First-principles data

formula  case  method  remark  result
polar orthorhombic (Pca21) HfO2 with Y on 9.38% of the cation sites and V on 9.38% of the cation sites  stress-free, one quasi-random Hf26Y3V3O64 cell, single domain, axis 1 the long one and 3 along the polarization as counted from fluorite  DFT-HSE06  not checked against measurements; the polar phase is strongly distorted; uncertain, as one strain is very soft  piezoelectric strain constant d33 -12.9 pm/V; piezoelectric strain constant d31 -24.1 pm/V; piezoelectric strain constant d32 -1.1 pm/V; piezoelectric strain constant d15 -229.0 pm/V; piezoelectric strain constant d24 8.6 pm/V
La,Y-codoped polar orthorhombic (Pca2_1) HfO2 with La on 3.12% and Y on 3.12% of the cation sites and compensating vacancies on 1.56% of the O sites  0 GPa, Hf30LaYO63 quasirandom supercell, single configuration, single domain, 1-axis on the long axis, 3-axis on the polarization vector as defined from cubic fluorite  DFT-r2SCAN  not checked against measurements  piezoelectric strain constant d33 -1.9 pm/V; piezoelectric strain constant d31 -3.2 pm/V; piezoelectric strain constant d32 -2.4 pm/V; piezoelectric strain constant d15 -3.4 pm/V; piezoelectric strain constant d24 6.1 pm/V; d33,f (clamped film, along c) -3.55 pm/V
Sc/F co-substituted polar orthorhombic Hf0.5Zr0.5O2, Sc at 3.12% of the cation sublattice and F at 1.56% of the anion sublattice  0 GPa, Zr16Hf15ScO63F quasirandom supercell, single configuration, single domain, 1-axis on the long axis, 3-axis on the polarization vector as defined from cubic fluorite  DFT-r2SCAN  not checked against measurements  piezoelectric strain constant d33 -1.6 pm/V; piezoelectric strain constant d31 -3.6 pm/V; piezoelectric strain constant d32 -2.3 pm/V; piezoelectric strain constant d15 -3.5 pm/V; piezoelectric strain constant d24 7.2 pm/V; d33,f (clamped film, along c) -3.35 pm/V
Al/Cl co-substituted polar orthorhombic ZrO2, Al at 3.12% of the cation sublattice and Cl at 1.56% of the anion sublattice  0 GPa, Zr31AlO63Cl quasirandom supercell, single configuration, single domain, 1-axis on the long axis, 3-axis on the polarization vector as defined from cubic fluorite  DFT-r2SCAN  not checked against measurements  piezoelectric strain constant d33 -2.2 pm/V; piezoelectric strain constant d31 -6.0 pm/V; piezoelectric strain constant d32 -3.0 pm/V; piezoelectric strain constant d15 -5.8 pm/V; piezoelectric strain constant d24 8.0 pm/V; d33,f (clamped film, along c) -4.56 pm/V
Sr-doped, O-deficient Pca2_1 Hf0.5Zr0.5O2 with Sr on 3.12% of cation sites and O vacancies on 1.56% (charge-compensating) plus 3.12% (uncompensated) of the O sites  0 GPa, Zr16Hf15SrO61 quasirandom supercell, single configuration, single domain, 1-axis on the long axis, 3-axis on the polarization vector as defined from cubic fluorite  DFT (LDA)  not checked against measurements  piezoelectric strain constant d33 -3.5 pm/V; piezoelectric strain constant d31 0.2 pm/V; piezoelectric strain constant d32 -2.3 pm/V; piezoelectric strain constant d15 0.5 pm/V; piezoelectric strain constant d24 9.6 pm/V; d33,f (clamped film, along c) -4.25 pm/V
wurtzite GaN with Be on 4.17% of the cation sites and Si on 4.17% of the cation sites  stress-free, one quasi-random Ga44Be2Si2N48 cell, single domain  DFT-r2SCAN  the same calculation in r2SCAN+rVV10 missed its lab check  piezoelectric strain constant d33 2.3 pm/V; piezoelectric strain constant d31 -1.2 pm/V; piezoelectric strain constant d15 -2.5 pm/V; d33,f (clamped film, along c) 1.70 pm/V
wurtzite ZnS with Ca on 8.33% of the cation sites  stress-free, one quasi-random Zn44Ca4S48 cell, single domain  DFT-HSE06  not checked against measurements  piezoelectric strain constant d33 6.4 pm/V; piezoelectric strain constant d31 -2.8 pm/V; piezoelectric strain constant d15 -4.3 pm/V; d33,f (clamped film, along c) 4.00 pm/V
Y/H co-substituted polar orthorhombic HfO2, Y at 6.25% of the cation sublattice and H at 3.12% of the anion sublattice  0 GPa, Hf30Y2O62H2 quasirandom supercell, single configuration, single domain, 1-axis on the long axis, 3-axis on the polarization vector as defined from cubic fluorite  DFT-r2SCAN  not checked against measurements  piezoelectric strain constant d33 -1.6 pm/V; piezoelectric strain constant d31 -3.4 pm/V; piezoelectric strain constant d32 -1.8 pm/V; piezoelectric strain constant d15 -3.0 pm/V; piezoelectric strain constant d24 6.2 pm/V; d33,f (clamped film, along c) -3.09 pm/V